Computed values

ωB97M-V/SMD//B3LYP-D4 with no outer waters run on aqueous conversion of [WO2(C2H5O2)(OH)(H2O)] (distorted octahedral, singlet, ligand bound by 1 alcohol O and 1 alcohol OH, protonated at coordinated alcohol O) to [WO(C2H4O2)(OH)2(H2O)] (octahedral, singlet, ligand bound by 2 alcohol O), balanced by liquid water; ligand, in any protonation state: ethylene glycol (remark: not checked against measurements) finished: standard Gibbs energy change at 25 °C = 7.1 kJ/mol
DFT (r2SCAN) run on amorphous indium gallium zinc oxide with an atomic ratio of In:Ga:Zn = 2:1:1, Ga atom (bonded to 5 O; to 4 O without the defect; 3.96 Å from the defect) at interstitial H (charge -1; as H on metal; nearest metals In at 1.8 Å, Zn at 1.9 Å, Zn at 1.9 Å, Zn at 2.3 Å and Ga at 3.2 Å) (remark: not checked against measurements; a learned potential made the glass; usually not the lowest form at this charge; without the cell's charged background, about 0.2 eV higher per unit of positive charge; with the core hole its sign may differ) finished: initial-state Ga 1s binding-energy shift (relative to its element's mean in the defect-free film) = -0.33 eV, initial-state Ga 1s binding-energy shift (relative to the same atom without the defect) = -0.17 eV
DFT (r2SCAN) run on interstitial H in amorphous In-Sn-Zn oxide (In:Sn:Zn = 3:1:2), charge -1, as a hydroxyl whose O is bonded to In at 2.17 Å, In at 2.22 Å, with the next O 1.53 Å from H (remark: a learned potential made the glass; this method's wavenumbers just missed their lab check) finished: harmonic O-H stretch wavenumber = 2784 cm-1, O-H bond length = 1.012 Å, Bader charge of H = 0.63 e
r2SCAN+rVV10 run on clean W(110), reaction Mo(MeCp)(CO)2(NO) → O* + C8H7MoNO2* (Mo(MeCp)(CO)2(NO) = dicarbonyl(methylcyclopentadienyl)(nitrosyl)molybdenum) at a full inhibitor layer of acetic acid (bound by AcOH → C2H3O2* + ½ H2; 7.4 per nm²), less one molecule per cell,, 1.48 nm² cell (remark: not checked against measurements; a product has no bond to the surface, and might desorb; its electronic state is in doubt) finished: reaction energy (from the separated reactants to the adsorbed products) = -1.36 eV